Simulation summary

r²SCAN gives the (010) surface plane of Sc3AsTe3 (P2_1/m) (9.9 Å thin film) a valence band maximum below the vacuum level of 5.32 eV. HSE gives the (110) surface plane of YTaN2O (Pmc2_1) (6.3 Å thin film) a valence band maximum below the vacuum level of 6.76 eV. PBEsol+U predicts that the (11-20) surface of InMnVF6 (P312) (8.2 Å film) has a valence band maximum below the vacuum level of 5.37 eV. HSE predicts that the (11-20) surface plane of YGaSe2 (R-3m) (8.1 Å thin film) has a valence band maximum below the vacuum level of 4.57 eV. HISS predicts that the (100) surface plane of MgAg2GeS4 (I-4) (8.5 Å thin film) has a valence band maximum below the vacuum level of 7.09 eV. HSE gives the (111) surface plane of fluorite-type uranium dinitride (18.1 Å thin film) a valence band maximum below the vacuum level of 5.97 eV. r2SCAN+rVV10 gives the (100) surface plane of anti-B-sesquioxide-type magnesium nitride (15.3 Å thin film) a valence band maximum below the vacuum level of 4.34 eV. vdW-DF2 predicts that a 2D slab of CaBi2S4 (R-3m) (layer number N = 1) has a valence band maximum below the vacuum level of 6.98 eV. LDA predicts that the (110) surface of BeO (F-43m) (10.8 Å film) has a valence band maximum below the vacuum level of 7.52 eV. HSE12s predicts that a neutral Se vacancy in a sheet of Mg2SeI2 (35-atom cell) has a valence band maximum below the vacuum level of 4.97 eV. LDA predicts that neutral S on the Mo site in a sheet of ordered W0.5Mo0.5S2 (24 atoms/cell) has a valence band maximum below the vacuum level of 5.54 eV. TASK predicts that the (101) surface plane of lithium oxide (P4_2/mnm) (12.4 Å thin film) has a valence band maximum below the vacuum level of 3.81 eV.